DFT results

Crystal	Space group	Case	Theory	Result
Au5Sn4Bi	P3m1	-	HSE06	volume 24.4 Å³/atom
rhombohedral InMoMg$_2$O$_6$	R3	+1% equibiaxial strain in (0001)	MACE-MPA-0 (machine-learned potential)	energy relative to the unstrained cell 1.996 meV/atom; mean in-plane stress, positive in tension 2.733 GPa
monoclinic Sc$_2$Li$_2$SiS$_6$	Cc	-	RS-DDH	calculated smallest direct gap 4.245 eV
monoclinic BiHg$_3$I$_3$	Pm	-4.5% uniaxial strain parallel to [010]	WC	energy relative to the unstrained cell 4.540 meV/atom; uniaxial stress, positive in tension -0.769 GPa